With MS-B86bl, we obtain for neutral Y_i in orthorhombic Y5Rh2Pt (Fmmm, no. 69) (32-atom cell) a DOS within ~0.4 eV of EF of 0.793 states/eV per atom.

With PET-OMat-S (machine-learned potential), we obtain for monoclinic BaNiSiGe (Pm, no. 6) (remark: doubtful: the reference from which the result counts may be unsound) a BaNiGe2–BaNiSi2 mixing energy (Cmcm endmembers as reference) of 6.595 meV atom⁻¹.

With OFR2, we obtain for Bi_Ti in tetragonal HfTi4N4 (I4/m, no. 87) (1 in 16) a DOS within ~0.4 eV of EF of 0.467 states/eV per atom.

Calculations on a neutral Se vacancy (site 1 of 2) in Sn5GeSe6 (C2/m) (36-atom cell, from the pure elements) with HSE06 (remark: doubtful: it includes the strain energy of another functional's geometry) yield a defect formation energy of 2.0 eV.

Calculations on Sn_Ga in tetragonal Ir3Ga2Al (P4/mmm, no. 123) (1 in 8) with PET-MAD-S 1.6 (machine-learned potential) (remark: doubtful: it relaxed to a cell whose proportions differ from the given one's by over 8%) yield a substitutional energy of 1.6 eV.

With PBEsol+D3(BJ), we obtain for neutral V_As (site 4 of 4) in monoclinic ordered GaP0.125As0.5Sb0.375 (Cm, no. 8) (32-atom cell, from the pure elements) (remark: doubtful: it includes the strain energy of another functional's geometry) a defect formation energy of 3.0 eV.

Calculations on W substituting for Hf in HfNb4MoN6 (R3) (1 in 4) with HSE06 yield a substitutional energy of 3.6 eV.

With r²SCAN, we obtain for Cu_Cd (site 2 of 2) in monoclinic ordered Cd0.5Zn0.5O (Cm, no. 8) (12.5% Cu) a cell parameter a of 11.15 Å, a unit-cell edge length b of 3.326 Å, a c of 5.959 Å, an avg. dopant–NN distance (4 neighbors) of 1.990 Å and a volume change per atom of -2.300 %.

Calculations on As_Ge in hexagonal Hf3Ta2Ge3 (P6_3/mcm, no. 193) (1 in 12) with r²SCAN yield a substitutional energy of -0.1 eV.

With r2SCAN-L, we obtain for W_V in zircon ScVO4 (1 in 6) (remark: doubtful: it includes the strain energy of another functional's geometry) a substitutional energy of 2.6 eV.

With r²SCAN, we obtain for Ag5Cu3 (C2/m) a theoretical band gap of 0.0 eV.

Calculations on a neutral Al-on-Pt antisite in TaPtAl (F-43m) (24-atom cell, from the pure elements) with MACE-MPA-0 (machine-learned potential) yield a defect formation energy of 3.0 eV.

Calculations on tetragonal CuGaAl (P4/nmm, no. 129) with r2SCAN+D3(BJ) yield an E_f of -0.1 eV per atom.

With HSE06, we obtain for monoclinic AuAlS2 (C2/m, no. 12) a Voigt–Reuss–Hill shear modulus of 33.40 GPa, a modulus of elasticity (Hill average) of 88.70 GPa, a Poisson's ratio (Hill) of 0.328, a vL (polycrystal) of 4.604 km/s, a polycrystalline shear wave velocity of 2.331 km/s and a Debye temperature (elastic) of 289.2 K.

Calculations on cubic RhCo3N (Pm-3m, no. 221) with HSE06 yield a maximum local spin moment of 2.098 Bohr magnetons.

Calculations on Sb_Co in C15 TiCo2 (1 in 16) with r²SCAN yield a DOS within ~0.4 eV of EF of 1.281 states/eV per atom.

Calculations on the (101) surface of Mn5Fe2Ni3 (P4/mmm) (11.2 Å film) with PBEsol yield a net magnetic moment μ of 2.0 μB/atom.

With MS1, we obtain for tetragonal KYTe4 (P4/nbm, no. 125) an E_f of -1.0 eV per atom.

With r²SCAN, we obtain for Ca2MnBiO6 (C2/m) an E_f of -2.3 eV per atom.

With r2SCAN-L, we obtain for Ta_Sc in tetragonal Sc2ZrCo3 (P4/mmm, no. 123) (1 in 8) (remark: doubtful) a total magnetic moment per cell of 7.157 Bohr magnetons.

Calculations on a neutral Ag vacancy in CsAgSiAs2 (C2/m) (30-atom cell) with r²SCAN (remark: doubtful: the moment doesn't fit the electron count, so bands are partly filled on this k-mesh) yield a total magnetic moment per cell of 0.519 Bohr magnetons and a maximum local spin moment of 0.089 Bohr magnetons.

With mBEEF, we obtain for monoclinic Ge2Si2C (Cm, no. 8) a DOS within ~0.4 eV of EF of 0.028 states/eV per atom.

With r2SCAN+rVV10, we obtain for a 2D form of monoclinic InSbSe (Pm, no. 6) (1 layer) an E_f of -0.3 eV per atom.

With SevenNet-0 (machine-learned potential), we obtain for neutral O_i in cubic Cs2PbPdCl6 (Fm-3m, no. 225) (40-atom cell, from the pure elements) a defect formation energy of 0.8 eV.

With r²SCAN, we obtain for a 2D form of trigonal Mg2Al2Se5 (P-3m1, no. 164) (2 layers) an E_vac − E_CBM of 3.2 eV.

Calculations on KSrNb2O6 (Cmmm) with HSE03 yield a DOS within ~0.4 eV of EF of 0.166 states/eV per atom.

With r2SCAN+rVV10, we obtain for monoclinic Co3NiSe7S (Cm, no. 8) a mean atomic volume of 18 Å3/atom.

Calculations on neutral V_La (next to 2 P, 1 Sn and 3 Te) in monoclinic La4SnPTe2 (P2/m, no. 10) (32-atom cell, from the pure elements) with vdW-DF-cx (remark: doubtful: it includes the strain energy of another functional's geometry) yield a defect formation energy of 4.0 eV.

Calculations on neutral V_F (next to 2 Cd) in orthorhombic CsK2CdF5 (Immm, no. 71) (36-atom cell, from the pure elements) with r²SCAN yield a defect formation energy of 5.5 eV.

With r2SCAN+SOC, we obtain for the (010) face of TiNiSi-type TiPtGe (7.7 Å film) a workfunction of 4.6 eV.

Calculations on monoclinic Sc2Ir3In2 (Cm, no. 8) with r²SCAN yield a theoretical band gap of 0.0 eV.

With HSE06, we obtain for neutral V_Au in rhombohedral Ba2AuO2I (R-3m, no. 166) (24-atom cell) a theoretical widest gap in the density of states around EF of 3.049 eV, a theoretical ε(lowest unoccupied) − ε(highest occupied) of 0.114 eV, a total magnetic moment per cell of 1 Bohr magnetons and a maximum local spin moment of 0.114 Bohr magnetons.